| Crystal | Space group | System | measured | Theory | Remark | Surface energy σ [J/m^2] |
|---|---|---|---|---|---|---|
| ordered Ge0.5Si0.5O2 | Cmmm, orthorhombic | (010) surface, 9.3 Å thick layer | - | PBE | - | 0.97 |
| wurtzite InN | P63mc, hexagonal | (11-20) surface, 10.7 Å thick layer | - | PBEsol | doubtful: it includes the strain energy of another functional's geometry | 1.39 |
| ceria (CeO2) | Fm-3m, cubic | (111) surface, 9.3 Å thick layer | CeO2 (Fm-3m): mean surface energy 0.86 J/m² (surface enthalpy, hydrated surface, averaged over facets, calorimetry on nanoparticles) | PBE | - | 0.69 |
| InPdLi2 | F-43m, cubic | (110) surface, 4.5 Å thick layer | - | CHGNet 0.3.0 (machine-learned potential) | - | 0.39 |
| Al2TaTi | Pmmm, orthorhombic | (110) surface, 6.9 Å thick layer | - | MACE-MPA-0 (machine-learned potential) | - | 1.73 |
| ThOS | P4/nmm, tetragonal | (100) surface, 3.9 Å thick layer | - | TPSS | doubtful: it includes the strain energy of another functional's geometry | 0.65 |
| MnYSi | P4/nmm, tetragonal | (100) surface, 3.9 Å thick layer | - | SevenNet-l3i5 (machine-learned potential) | - | 1.72 |
| ordered Ta0.5Nb0.5N | Cmc21, orthorhombic | (110) surface, 8.2 Å thick layer | - | PET-OMat-S (machine-learned potential) | - | 2.61 |
| WNi | P4/mmm, tetragonal | (110) surface, 9.4 Å thick layer | - | SevenNet-0 (machine-learned potential) | - | 2.94 |
| EuGe2 | P6/mmm, hexagonal | (11-20) surface, 6.6 Å thick layer | - | PBE | - | 0.56 |
| Ru3Ta2Ti | P4/mmm, tetragonal | (101) surface, 11.6 Å thick layer | - | PBEsol | - | 2.93 |
| NiGe | Pmmn, orthorhombic | (010) surface, 6.7 Å thick layer | - | PBE | - | 1.07 |
| NbTiC2 | R-3m, rhombohedral | (11-20) surface, 6.2 Å thick layer | - | PBEsol | - | 3.73 |
| fct PtFe | - | (110) surface, 5.7 Å thick layer | - | MACE-MPA-0 (machine-learned potential) | - | 2.06 |
| ordered InP0.5Sb0.5 | P3m1, trigonal | (11-20) surface, 6.5 Å thick layer | - | MACE-MPA-0 (machine-learned potential) | - | 0.35 |
| Cu2O | Pn-3m | (111) surface, 7.5 Å film | - | vdW-DF-cx | doubtful: it includes the strain energy of another functional's geometry | 1.08 |
| B2 AlRu | - | (110) surface, 8.4 Å thick layer | - | PET-OMat-S (machine-learned potential) | - | 2.11 |
| Bi2O2Se | I4/mmm, tetragonal | (101) surface, 3.7 Å thick layer | - | SevenNet-0+D3(BJ) (machine-learned potential) | - | 0.63 |
| beta-MnO2 | - | (100) surface, 8.9 Å thick layer | - | PW91 | not the ground state | 1.02 |
| InGaPAs | Cm | (010) surface, 8.1 Å film | - | PBEsol | - | 0.64 |
| ordered Cd0.5Zn0.5S | R3m, rhombohedral | (11-20) surface, 4.0 Å thick layer | - | PBE | - | 0.26 |
| ordered Ta0.5Nb0.5C | P-6m2, hexagonal | (11-20) surface, 6.1 Å thick layer | - | PBEsol | - | 2.77 |
| Cu | Fm-3m, cubic | (110) surface, 3.8 Å thick layer | Cu (Fm-3m): mean surface energy 1.65 J/m² (solid-vapour) | EAM (force field) | - | 1.44 |
| NiPdSi2 | Pmmn, orthorhombic | (010) surface, 8.2 Å thick layer | - | PET-OMat-S (machine-learned potential) | - | 1.24 |